Relaxed structures from a DFT study of interstitial Cu near the interface of SiO2 on Si(001) (model 2)

They can include metastable forms and reference structures, such as a clean host or a free molecule. Learned potentials proposed many of the starting structures, and made any amorphous part.

A periodic cell (CuH6O84Si167, charge +1), relaxed in r2SCAN:
258
Lattice="12.1738 0 0 0 12.1738 0 0.0833 -0.0539 29.9199" pbc="T T T"
H 12.127 8.178 0.054
Si 9.068 6.951 0.207
Si 7.026 10.749 0.531
Si 4.108 5.248 0.664
O 7.852 7.938 0.657
Si 0.934 0.407 0.81
O 8.6 5.58 0.931
H 3.525 1.232 1.117
Si 10.062 3.008 1.087
O 3.866 6.8 1.054
Si 11.165 7.754 1.086
O 2.044 11.422 1.137
Si 4.91 1.761 1.212
Si 0.025 4.095 1.21
Si 10.909 11.643 1.252
Si 7.314 8.845 1.931
O 2.985 9.099 1.884
Si 6.147 0.055 2.204
Si 8.733 4.588 2.226
Si 1.134 2.333 2.291
Si 4.737 3.758 2.366
Si 3.541 7.649 2.409
Si 2.513 10.564 2.447
Si 9.922 1.148 2.477
Si 12.053 6.064 2.456
Si 10.993 9.654 2.458
Si 6.738 4.269 3.529
Si 5.589 8 3.5
Si 7.93 0.659 3.627
Si 9.03 9.187 3.612
Si 4.354 11.497 3.606
Si 2.957 3.002 3.673
Si 1.794 6.67 3.696
Si 10.273 5.453 3.815
Si 0.635 10.22 3.821
Si 11.649 1.809 3.868
Si 6.131 6.125 4.887
Si 3.678 1.16 4.97
Si 7.309 2.473 4.984
Si 2.394 4.834 5.044
Si 9.637 7.347 5.034
Si 4.94 9.714 5.006
Si 8.492 10.992 5.009
Si 0.051 12.102 5.123
Si 10.972 3.65 5.151
Si 1.221 8.424 5.156
Si 5.49 1.822 6.343
Si 4.295 5.476 6.298
Si 1.896 0.559 6.412
Si 9.113 3.027 6.42
Si 7.856 6.7 6.397
Si 11.497 7.885 6.42
Si 3.103 9.086 6.388
Si 6.704 10.36 6.397
Si 10.335 11.536 6.395
Si 0.617 4.268 6.476
Si 6.099 0.008 7.739
Si 4.889 3.655 7.704
Si 3.685 7.268 7.733
Si 9.738 1.184 7.757
Si 1.25 2.396 7.761
Si 8.503 4.87 7.755
Si 12.141 6.088 7.803
Si 7.279 8.531 7.758
Si 10.937 9.723 7.77
Si 2.486 10.907 7.76
Si 7.923 0.579 9.117
Si 11.582 1.781 9.109
Si 3.076 3.029 9.095
Si 6.695 4.241 9.117
Si 10.32 5.461 9.144
Si 1.834 6.712 9.101
Si 5.467 7.911 9.126
Si 9.104 9.124 9.115
Si 0.621 10.328 9.099
Si 4.292 11.547 9.111
Si 2.453 4.872 10.426
Si 3.663 1.183 10.462
Si 7.297 2.39 10.47
Si 10.939 3.6 10.459
Si 6.107 6.093 10.464
Si 9.721 7.321 10.471
Si 1.237 8.533 10.489
Si 4.881 9.741 10.499
Si 8.521 10.937 10.5
Si 12.2 12.131 10.491
Si 5.479 1.747 11.829
Si 9.119 2.982 11.834
Si 0.619 4.238 11.755
Si 4.278 5.468 11.793
Si 7.918 6.729 11.845
Si 11.538 7.954 11.823
Si 1.86 0.559 11.855
Si 3.047 9.166 11.871
Si 6.703 10.337 11.875
Si 10.363 11.535 11.855
Si 1.241 2.43 13.12
Si 4.884 3.605 13.105
Si 8.481 4.85 13.117
Si 12.154 6.08 13.061
Si 3.732 7.318 13.14
Si 9.717 1.154 13.225
Si 7.366 8.558 13.258
Si 11.012 9.757 13.286
Si 2.454 10.948 13.335
Si 6.041 12.113 13.266
Si 1.809 6.732 14.34
Si 10.322 5.425 14.437
Si 11.601 1.827 14.468
Si 3.082 3.002 14.463
Si 6.675 4.221 14.472
Si 7.869 0.527 14.604
Si 5.543 7.897 14.569
Si 9.174 9.229 14.697
Si 0.605 10.399 14.749
Si 4.282 11.485 14.761
Si 2.413 4.911 15.631
Si 7.366 2.45 15.845
Si 10.946 3.625 15.816
Si 9.895 7.271 15.76
Si 6.032 5.987 15.864
Si 1.317 8.429 15.895
Si 12.152 0.179 16.037
Si 3.66 1.27 15.956
Si 4.913 9.554 16.132
Si 8.513 11.022 16.179
Si 0.59 4.461 16.994
Si 3.968 5.966 17.003
O 7.19 6.022 16.99
Si 11.793 7.371 17.147
Si 5.537 2.001 17.193
Si 9.302 2.646 17.189
Si 10.1 0.328 17.269
Si 3.257 8.234 17.306
Si 1.806 0.912 17.362
Cu 8.66 6.795 17.589
Si 6.779 10.003 17.572
O 0.112 5.91 17.665
O 5.259 3.346 18.06
H 2.165 11.94 18.236
O 6.004 0.876 18.263
O 11.508 8.219 18.498
Si 1.47 2.986 18.557
O 9.12 3.439 18.644
Si 4.231 4.415 18.705
O 2.999 8.527 18.902
Si 5.997 11.645 19.041
O 2.88 3.603 19.127
O 9.902 10.181 19.182
O 8.964 7.819 19.267
Si 7.386 8.503 19.401
Si 10.468 11.692 19.424
Si 10.367 8.692 19.512
O 4.5 11.384 19.612
O 6.326 7.296 19.657
O 0.452 2.879 19.811
O 12.036 11.691 19.876
O 4.937 5.027 20.022
Si 8.885 3.239 20.244
O 7.016 11.73 20.299
O 7.872 2.005 20.464
Si 2.937 8.341 20.517
H 7.482 9.297 20.638
O 9.606 0.075 20.676
Si 5.403 6.419 20.69
O 2.304 0.049 20.807
Si 8.084 0.51 21.044
O 10.289 2.888 20.958
O 8.233 4.53 20.98
O 4.071 7.287 21.017
O 1.444 7.904 20.954
O 10.991 8.644 20.976
Si 3.633 11.295 20.975
Si 11.869 2.732 21.225
O 3.225 9.758 21.215
Si 0.733 12.1 21.198
Si 12.209 7.888 21.749
O 0.121 1.288 21.811
O 11.713 6.356 21.804
O 6.293 5.991 21.976
O 4.545 11.748 22.217
O 0.116 3.836 22.303
Si 7.338 4.79 22.328
O 0.654 10.943 22.294
H 7.904 0.427 22.493
O 6.603 3.404 22.753
Si 12.013 5.274 22.96
O 0.108 8.61 23.201
O 8.255 5.228 23.591
Si 12.221 10.193 23.576
O 1.162 5.784 23.709
Si 4.593 0.018 23.768
O 4.963 1.583 23.76
O 10.711 10.741 23.786
O 10.82 5.3 24.027
Si 6.12 2.638 24.105
O 3.136 11.913 24.415
Si 9.431 4.785 24.624
O 5.708 11.394 24.604
O 9.55 3.17 24.719
O 7.335 1.84 24.834
O 8.205 10.647 24.757
O 6.327 8.879 24.945
O 0.966 10.484 24.88
O 3.248 5.217 25.004
O 5.619 6.355 24.958
Si 9.726 11.093 25.024
O 5.507 3.749 25.09
O 9.675 0.535 25.23
Si 1.664 5.402 25.185
Si 6.726 10.394 25.338
Si 8.841 1.91 25.442
Si 4.752 5.101 25.502
Si 2.391 10.975 25.494
O 0.983 3.976 25.597
Si 6.057 7.605 25.883
O 3.321 9.707 25.875
O 9.21 5.451 26.082
O 1.29 6.62 26.188
O 10.303 10.171 26.218
O 2.924 2.455 26.539
O 7.392 7.252 26.723
O 0.458 1.554 26.807
Si 1.387 2.907 26.756
O 4.866 7.911 26.931
O 2.155 11.751 26.887
O 8.776 2.234 27.02
O 6.669 10.546 26.968
O 4.729 5.164 27.119
H 3.632 2.639 27.165
Si 8.282 6.026 27.278
Si 3.736 8.998 27.282
O 12.022 8.5 27.488
Si 1.097 7.43 27.581
Si 11.129 9.87 27.564
Si 0.902 0.23 27.665
O 7.306 4.817 27.761
O 12.003 11.21 27.841
O 2.429 8.297 27.924
O 5.434 2.919 28.074
O 1.155 3.69 28.135
Si 5.772 4.512 28.152
O 5.504 0.298 28.258
O 4.418 10.059 28.314
Si 5.832 10.871 28.347
O 9.282 0.149 28.488
Si 8.878 1.718 28.532
O 9.16 6.59 28.522
O 0.923 6.277 28.724
O 10.006 9.782 28.757
Si 5.865 1.677 29.035
O 1.269 0.744 29.162
O 7.459 1.819 29.295
Si 1.315 4.786 29.288
O 9.882 2.642 29.398
O 5.495 5.124 29.613
Si 9.392 11.09 29.575
O 2.883 4.72 29.752

A periodic cell (CuH6O84Si167, charge -1), relaxed in r2SCAN:
258
Lattice="12.1738 0 0 0 12.1738 0 0.0833 -0.0539 29.9199" pbc="T T T"
H 12.134 8.181 0.047
Si 9.081 6.95 0.199
Si 7.036 10.749 0.533
Si 4.123 5.255 0.665
O 7.865 7.934 0.656
Si 0.948 0.41 0.81
O 8.621 5.573 0.917
O 3.887 6.809 1.049
H 3.541 1.239 1.115
Si 10.076 3.01 1.092
Si 11.177 7.756 1.084
O 2.061 11.426 1.133
Si 4.927 1.766 1.218
Si 0.038 4.098 1.216
Si 10.923 11.644 1.252
Si 7.331 8.845 1.935
O 3.007 9.108 1.874
Si 6.163 0.058 2.207
Si 8.75 4.595 2.228
Si 1.151 2.337 2.292
Si 4.755 3.766 2.366
Si 3.56 7.659 2.408
Si 2.53 10.57 2.448
Si 9.94 1.15 2.479
Si 12.071 6.071 2.457
Si 11.01 9.657 2.459
Si 6.757 4.278 3.531
Si 5.606 8.007 3.502
Si 7.948 0.663 3.631
Si 9.048 9.192 3.615
Si 4.368 11.504 3.61
Si 2.975 3.011 3.676
Si 1.815 6.684 3.694
Si 10.289 5.462 3.817
Si 0.654 10.227 3.822
Si 11.666 1.815 3.872
Si 6.151 6.134 4.892
Si 3.698 1.171 4.973
Si 7.33 2.48 4.984
Si 2.413 4.849 5.043
Si 9.656 7.354 5.04
Si 4.959 9.723 5.011
Si 8.512 10.997 5.016
Si 0.07 12.11 5.128
Si 10.99 3.658 5.155
Si 1.24 8.435 5.162
Si 5.512 1.831 6.346
Si 4.314 5.487 6.302
Si 1.917 0.57 6.417
Si 9.13 3.035 6.426
Si 7.875 6.71 6.404
Si 11.519 7.893 6.428
Si 3.124 9.098 6.395
Si 6.723 10.368 6.404
Si 10.356 11.543 6.404
Si 0.638 4.283 6.475
Si 6.119 0.018 7.746
Si 4.916 3.665 7.705
Si 3.705 7.28 7.74
Si 9.756 1.194 7.767
Si 1.274 2.416 7.761
Si 8.521 4.878 7.764
Si 12.162 6.096 7.814
Si 7.297 8.54 7.767
Si 10.958 9.731 7.782
Si 2.51 10.922 7.769
Si 7.94 0.587 9.13
Si 11.605 1.805 9.108
Si 3.105 3.041 9.095
Si 6.712 4.256 9.129
Si 1.858 6.722 9.11
Si 5.488 7.92 9.136
Si 9.123 9.133 9.125
Si 0.649 10.336 9.107
Si 4.318 11.56 9.126
Si 10.337 5.474 9.153
Si 2.489 4.878 10.43
Si 0.048 -0.018 10.479
Si 3.69 1.203 10.475
Si 7.316 2.402 10.481
Si 10.957 3.617 10.47
Si 6.128 6.106 10.482
Si 9.738 7.331 10.486
Si 1.262 8.541 10.502
Si 4.904 9.751 10.513
Si 8.539 10.944 10.515
Si 0.652 4.259 11.746
Si 4.302 5.484 11.816
Si 11.562 7.969 11.823
Si 10.396 11.561 11.843
Si 1.881 0.566 11.854
Si 5.501 1.771 11.856
Si 9.125 3.012 11.85
Si 7.933 6.743 11.867
Si 3.082 9.161 11.889
Si 6.726 10.328 11.898
Si 1.254 2.44 13.107
Si 4.923 3.636 13.146
Si 12.162 6.083 13.054
Si 9.727 1.171 13.219
Si 8.505 4.876 13.155
Si 3.759 7.321 13.188
Si 7.393 8.56 13.304
Si 11.024 9.792 13.266
Si 2.472 10.952 13.335
Si 6.058 12.118 13.274
Si 1.804 6.766 14.343
Si 10.351 5.492 14.428
Si 11.607 1.852 14.461
Si 3.088 3.011 14.453
Si 6.702 4.276 14.542
Si 7.884 0.536 14.612
Si 5.594 7.845 14.638
Si 9.245 9.22 14.674
Si 0.632 10.394 14.737
Si 4.302 11.466 14.764
Si 2.318 4.893 15.594
Si 10.896 3.647 15.783
Si 9.891 7.291 15.808
Si 3.656 1.262 15.931
Si 7.353 2.453 15.861
Si 1.347 8.455 15.946
Si 12.16 0.181 16.003
Si 5.924 5.933 16.033
Si 8.537 11 16.149
Si 4.952 9.538 16.152
Si 0.52 4.474 16.97
Si 3.807 5.948 16.988
Cu 8.316 6.575 17.054
Si 11.788 7.411 17.094
Si 10.111 0.315 17.234
Si 5.509 1.991 17.191
Si 9.3 2.634 17.18
Si 1.796 0.932 17.333
Si 3.275 8.255 17.299
O 6.702 5.857 17.448
O 0.101 5.932 17.625
Si 6.826 9.966 17.561
O 5.164 3.299 18.081
O 5.985 0.853 18.244
H 2.153 11.971 18.224
Si 1.424 3.006 18.52
O 11.454 8.178 18.494
O 9.153 3.393 18.659
Si 4.17 4.421 18.69
O 3.025 8.535 18.911
Si 6.011 11.612 19.007
O 2.81 3.623 19.145
O 9.891 10.16 19.154
O 8.903 7.797 19.381
Si 7.381 8.464 19.41
Si 10.469 11.657 19.38
Si 10.296 8.641 19.49
O 4.513 11.345 19.598
O 6.249 7.346 19.739
O 0.385 2.855 19.764
O 12.034 11.665 19.866
O 4.881 5.023 20.014
Si 8.883 3.232 20.247
O 7.003 11.741 20.29
O 7.864 2.006 20.486
Si 2.927 8.332 20.514
O 9.612 0.077 20.628
H 7.39 9.355 20.589
Si 5.349 6.406 20.696
O 2.309 0.027 20.79
O 1.42 7.928 20.937
Si 8.093 0.497 21.016
O 10.269 2.897 21.015
O 8.217 4.521 20.981
O 10.965 8.658 20.957
Si 3.64 11.272 20.95
O 4.002 7.244 21.065
Si 11.859 2.726 21.201
O 3.232 9.742 21.234
Si 0.733 12.092 21.171
Si 12.177 7.904 21.708
O 0.135 1.287 21.789
O 11.707 6.361 21.789
O 6.233 5.942 21.989
O 4.541 11.751 22.201
O 0.144 3.837 22.269
Si 7.313 4.775 22.313
O 0.658 10.959 22.3
H 7.94 0.392 22.471
O 6.607 3.375 22.763
Si 12.01 5.269 22.924
O 0.087 8.61 23.18
O 8.227 5.222 23.588
Si 12.216 10.186 23.556
Si 4.584 0.006 23.748
O 1.144 5.776 23.708
O 4.948 1.572 23.777
O 10.71 10.745 23.788
O 10.81 5.27 23.992
Si 6.111 2.624 24.108
O 3.13 11.896 24.404
Si 9.417 4.779 24.596
O 5.699 11.384 24.595
O 9.528 3.163 24.713
O 8.201 10.64 24.758
O 7.314 1.826 24.863
O 6.322 8.875 24.946
O 0.959 10.462 24.875
O 3.237 5.211 25.008
O 5.606 6.353 24.962
Si 9.722 11.09 25.019
O 5.496 3.743 25.088
O 9.664 0.53 25.238
Si 1.651 5.4 25.177
Si 6.72 10.392 25.33
Si 8.829 1.906 25.444
Si 4.743 5.095 25.497
Si 2.382 10.959 25.478
O 0.976 3.976 25.609
Si 6.054 7.601 25.882
O 3.319 9.697 25.873
O 9.214 5.452 26.063
O 1.286 6.622 26.184
O 10.297 10.169 26.218
O 2.924 2.449 26.537
O 7.393 7.249 26.715
O 0.461 1.554 26.811
Si 1.391 2.906 26.76
O 4.87 7.911 26.94
O 2.151 11.742 26.872
O 8.789 2.238 27.023
O 6.664 10.547 26.962
O 4.725 5.158 27.116
H 3.638 2.639 27.157
Si 8.289 6.022 27.262
Si 3.737 8.998 27.282
O 12.023 8.501 27.486
Si 1.097 7.429 27.577
Si 11.127 9.87 27.56
Si 0.907 0.225 27.66
O 7.309 4.815 27.745
O 12.003 11.209 27.836
O 2.43 8.295 27.924
O 5.441 2.917 28.073
O 1.171 3.684 28.145
Si 5.776 4.511 28.144
O 5.511 0.299 28.262
O 4.417 10.063 28.311
Si 5.837 10.871 28.348
O 9.292 0.152 28.491
Si 8.889 1.722 28.535
O 9.163 6.587 28.51
O 0.926 6.273 28.718
O 10.009 9.784 28.756
Si 5.873 1.678 29.04
O 1.283 0.735 29.155
O 7.467 1.823 29.292
Si 1.324 4.786 29.295
O 9.891 2.647 29.4
O 5.505 5.128 29.604
Si 9.401 11.093 29.58
O 2.895 4.733 29.75

A periodic cell (CuH6O84Si167, net moment 1 μB), relaxed in r2SCAN:
258
Lattice="12.1738 0 0 0 12.1738 0 0.0833 -0.0539 29.9199" pbc="T T T"
H 12.131 8.18 0.05
Si 9.076 6.95 0.203
Si 7.031 10.748 0.533
Si 4.113 5.25 0.663
O 7.859 7.935 0.656
Si 0.941 0.408 0.809
O 8.612 5.575 0.922
O 3.871 6.803 1.05
H 3.534 1.234 1.119
Si 10.069 3.009 1.088
Si 11.172 7.755 1.085
O 2.052 11.424 1.133
Si 4.92 1.763 1.217
Si 0.032 4.096 1.214
Si 10.916 11.643 1.251
Si 7.323 8.843 1.933
O 2.996 9.103 1.877
Si 6.156 0.055 2.207
Si 8.742 4.591 2.226
Si 1.143 2.334 2.291
Si 4.745 3.762 2.366
Si 3.549 7.653 2.407
Si 2.522 10.567 2.446
Si 9.931 1.149 2.477
Si 12.063 6.067 2.457
Si 11.002 9.655 2.458
Si 6.748 4.274 3.53
Si 5.597 8.002 3.498
Si 7.94 0.661 3.629
Si 9.04 9.189 3.613
Si 4.361 11.499 3.608
Si 2.965 3.006 3.675
Si 1.805 6.678 3.695
Si 10.281 5.458 3.815
Si 0.646 10.223 3.82
Si 11.658 1.812 3.869
Si 6.141 6.129 4.889
Si 3.688 1.165 4.97
Si 7.32 2.477 4.983
Si 2.403 4.842 5.043
Si 9.647 7.35 5.037
Si 4.949 9.717 5.008
Si 8.502 10.994 5.012
Si 0.061 12.106 5.125
Si 10.981 3.654 5.152
Si 1.23 8.43 5.159
Si 5.502 1.827 6.343
Si 4.304 5.481 6.3
Si 1.907 0.564 6.414
Si 9.122 3.031 6.422
Si 7.866 6.705 6.4
Si 11.509 7.888 6.424
Si 3.114 9.092 6.391
Si 6.714 10.363 6.399
Si 10.347 11.54 6.399
Si 0.628 4.275 6.475
Si 6.109 0.012 7.74
Si 4.903 3.66 7.704
Si 3.695 7.274 7.737
Si 9.748 1.19 7.761
Si 1.262 2.406 7.761
Si 8.512 4.873 7.759
Si 12.152 6.091 7.809
Si 7.288 8.535 7.762
Si 10.948 9.727 7.776
Si 2.498 10.915 7.764
Si 7.932 0.582 9.12
Si 11.595 1.791 9.109
Si 3.09 3.035 9.095
Si 6.704 4.248 9.122
Si 10.329 5.466 9.149
Si 1.846 6.717 9.107
Si 5.478 7.916 9.13
Si 9.115 9.127 9.12
Si 0.636 10.332 9.103
Si 4.306 11.555 9.117
Si 2.47 4.874 10.429
Si 3.677 1.193 10.468
Si 7.306 2.394 10.472
Si 10.948 3.608 10.464
Si 6.118 6.099 10.472
Si 9.731 7.324 10.48
Si 1.247 8.537 10.497
Si 4.892 9.747 10.503
Si 8.532 10.942 10.505
Si 0.037 12.143 10.486
Si 5.49 1.761 11.843
Si 9.121 2.991 11.839
Si 0.635 4.249 11.752
Si 4.29 5.477 11.803
Si 11.551 7.959 11.827
Si 1.872 0.563 11.855
Si 7.925 6.734 11.855
Si 3.064 9.168 11.875
Si 6.715 10.336 11.88
Si 10.382 11.542 11.851
Si 1.249 2.435 13.114
Si 4.903 3.624 13.127
Si 8.489 4.855 13.132
Si 12.153 6.078 13.064
Si 9.724 1.159 13.22
Si 3.735 7.322 13.157
Si 7.376 8.562 13.274
Si 11.012 9.768 13.283
Si 2.461 10.951 13.335
Si 6.049 12.116 13.269
Si 1.806 6.749 14.344
Si 10.334 5.439 14.426
Si 11.607 1.833 14.463
Si 3.084 3.01 14.46
Si 6.689 4.246 14.509
Si 7.879 0.528 14.604
Si 5.559 7.886 14.587
Si 9.202 9.213 14.687
Si 0.62 10.391 14.743
Si 4.291 11.48 14.762
Si 2.377 4.908 15.618
Si 10.93 3.628 15.801
Si 9.878 7.256 15.782
Si 3.658 1.27 15.945
Si 7.364 2.446 15.853
Si 5.994 5.987 15.928
Si 1.333 8.44 15.927
Si 12.158 0.175 16.02
Si 4.93 9.55 16.142
Si 8.525 11.007 16.163
Si 0.56 4.474 16.983
Si 3.911 5.966 16.994
Si 11.785 7.393 17.106
Si 5.525 2 17.192
Si 9.305 2.636 17.185
O 7.01 6.049 17.174
Si 10.107 0.315 17.252
Si 1.8 0.924 17.347
Si 3.268 8.25 17.301
Cu 8.635 6.724 17.531
O 0.096 5.923 17.644
Si 6.795 9.999 17.566
O 5.233 3.344 18.055
H 2.16 11.961 18.233
O 5.977 0.879 18.273
Si 1.451 2.999 18.538
O 11.465 8.207 18.481
O 9.132 3.424 18.648
Si 4.208 4.422 18.692
O 3.011 8.53 18.907
Si 5.997 11.636 19.029
O 2.858 3.609 19.127
O 9.874 10.168 19.185
O 8.918 7.8 19.3
Si 7.365 8.498 19.405
Si 10.461 11.671 19.404
Si 10.324 8.664 19.496
O 4.504 11.355 19.609
O 6.277 7.325 19.693
O 0.43 2.875 19.794
O 12.028 11.664 19.87
O 4.918 5.024 20.015
Si 8.884 3.238 20.243
O 7.007 11.738 20.299
O 7.867 2.009 20.473
Si 2.925 8.334 20.514
H 7.449 9.317 20.63
O 9.607 0.082 20.653
Si 5.372 6.414 20.695
O 2.301 0.032 20.797
O 1.423 7.913 20.938
Si 8.087 0.508 21.031
O 10.282 2.897 20.98
O 8.224 4.53 20.977
O 4.028 7.26 21.042
O 10.962 8.627 20.962
Si 3.631 11.278 20.966
Si 11.866 2.728 21.213
O 3.222 9.744 21.229
Si 0.727 12.088 21.182
Si 12.186 7.885 21.726
O 0.121 1.281 21.793
O 11.711 6.345 21.795
O 6.266 5.972 21.981
O 4.538 11.746 22.21
O 0.128 3.826 22.298
Si 7.326 4.785 22.32
O 0.651 10.944 22.295
H 7.922 0.417 22.484
O 6.604 3.392 22.756
Si 12.012 5.264 22.947
O 0.088 8.604 23.184
O 8.244 5.227 23.586
Si 12.214 10.183 23.565
O 1.155 5.778 23.709
Si 4.585 0.011 23.759
O 4.956 1.576 23.763
O 10.708 10.739 23.786
O 10.816 5.285 24.014
Si 6.115 2.631 24.104
O 3.13 11.905 24.41
Si 9.423 4.782 24.611
O 5.7 11.387 24.6
O 9.537 3.166 24.714
O 7.324 1.832 24.846
O 8.2 10.644 24.756
O 6.324 8.876 24.945
O 0.962 10.465 24.873
O 3.243 5.215 25.006
O 5.614 6.352 24.961
Si 9.722 11.09 25.021
O 5.499 3.744 25.088
O 9.669 0.532 25.23
Si 1.658 5.4 25.182
Si 6.721 10.392 25.334
Si 8.834 1.907 25.441
Si 4.748 5.097 25.501
Si 2.384 10.964 25.485
O 0.981 3.974 25.601
Si 6.055 7.602 25.883
O 3.32 9.701 25.872
O 9.208 5.45 26.072
O 1.286 6.62 26.186
O 10.297 10.168 26.217
O 2.924 2.453 26.545
O 7.392 7.251 26.72
O 0.459 1.553 26.807
Si 1.387 2.907 26.759
O 4.866 7.91 26.935
O 2.149 11.743 26.878
O 8.783 2.235 27.02
O 6.666 10.545 26.965
O 4.727 5.159 27.118
H 3.632 2.647 27.169
Si 8.285 6.024 27.272
Si 3.735 8.998 27.281
O 12.02 8.5 27.485
Si 1.095 7.429 27.579
Si 11.125 9.869 27.562
Si 0.902 0.226 27.662
O 7.307 4.816 27.755
O 11.999 11.209 27.836
O 2.428 8.297 27.922
O 5.437 2.917 28.074
O 1.154 3.689 28.138
Si 5.774 4.51 28.15
O 5.509 0.297 28.26
O 4.416 10.06 28.31
Si 5.834 10.87 28.348
O 9.286 0.15 28.488
Si 8.884 1.72 28.533
O 9.162 6.589 28.516
O 0.924 6.276 28.722
O 10.005 9.782 28.756
Si 5.869 1.676 29.039
O 1.274 0.738 29.157
O 7.464 1.822 29.292
Si 1.317 4.786 29.292
O 9.887 2.644 29.397
O 5.499 5.126 29.609
Si 9.396 11.091 29.578
O 2.889 4.723 29.746
